Task: estimate the r2SCAN+rVV10 result for HfO₂:Mg (3.12 cat%) in the monoclinic P21/c phase with compensating V_O on 1.56% of sites (coherent with the (001) plane of the polar phase at -2% biaxial strain, in its own most stable orientation, one SQS supercell (Hf₃₁MgO₆₃)).
Answer: ECN of Mg 5.8, average bond distance of Mg to its bonded neighbors 2.095 Å, ECN of Hf 6.6, average bond distance of Hf to its bonded neighbors 2.104 Å, ECN of O 3.4 and average bond distance of O to its bonded neighbors 2.104 Å

Q: What does DFT-PBEsol give for P impurity at the bcc-Mo Σ19(116)[11̄0] STGB (one solute per 0.61 nm² of boundary area) (remark: only its sign in r2SCAN was checked against measurements)?
A: The Rice-Wang ΔW_sep per solute, most favorable free-surface site on either side of the fracture (< 0 embrittling) is -0.62 eV.

Q: What does HSE06-D3(BJ)//r2SCAN+rVV10 give for the reaction Mg(C5H5)2(g) + NH2* → NH(MgC5H5)* + C5H6(g) (exchange with a surface group; the two bonds swap partners) at a surface Ga atom on H-terminated In₀.₂₅Ga₀.₇₅N(0001) apart from the reaction site (H on 3 of every 4 surface atoms, including a neighbouring Ga, 1.11 nm² slab cell) (remark: not checked against measurements; one random arrangement of the alloy)?
A: The energy change on going from the separated reactants to the separated products is -0.10 eV, the reaction energy ΔE, separated reactants → adsorbed products (before desorption) is -1.14 eV and the energy cost of desorbing the gaseous product from the surface is 1.04 eV.

Task: estimate the r2SCAN+rVV10 result for Au_4 on α-Al₂O₃(0001) with 15.3 μ-OH per nm² (hydroxylated surface) (unreacted with the surface) (remark: this method missed its lab check; the flat form may be barely stable, or a saddle; the flat form isn't level).
Answer: energy of the heaped or upright form less the flat-lying form -1.10 eV

Task: estimate the DFT (r2SCAN) result for an In atom (bonded to 5 O; 3.60 Å from the defect) at an O vacancy (charge 0; the missing O was bonded to 1 In and 2 Ga; nearest metals Ga at 2.0 Å, In at 2.1 Å, Ga at 2.3 Å, In at 2.4 Å and In at 3.2 Å) in amorphous InGaO_x (In/Ga = 2/1) (remark: such values missed their lab check, which had only other elements; a learned potential made the glass).
Answer: quadrupole coupling constant C_Q of ¹¹⁵In 165 MHz and electric-field-gradient (EFG) asymmetry η 0.28

Task: estimate the B2GP-PLYP-D3(BJ)//ωB97X-D3(BJ) result for the EI fragmentation Mo(C₆H₆)(CO)₂ + e⁻ → [C₆H₆]⁺ + Mo(CO)₂ + 2e⁻ (gas phase) (remark: not checked against measurements; a ground state's spin is unsure).
Answer: thermodynamic threshold (T = 0 K) 12.43 eV

Task: estimate the ωB97M-V//ωB97X-D3(BJ) result for dissociative electron attachment to gas-phase AsH₂(SiH₃) yielding AsH(SiH₃)⁻ + H (remark: not checked against measurements).
Answer: thermodynamic threshold (T = 0 K) 1.36 eV

Q: What does HSE06 on r2SCAN geometries give for an In atom (bonded to 6 O; 3.23 Å from the defect) at interstitial H (charge -1; as a hydroxyl; nearest metals In at 2.4 Å, In at 2.5 Å, In at 2.6 Å, In at 2.8 Å and In at 3.1 Å) in non-crystalline In₂O₃ (remark: such values missed their lab check, which had only other elements; a learned potential made the glass; the structure isn't a minimum in HSE06; metals trap two of the electrons, and in HSE06 such forms are almost never as stable as charge +1; includes a lasting rearrangement of the glass)?
A: The quadrupole coupling constant C_Q of ¹¹⁵In is -261 MHz.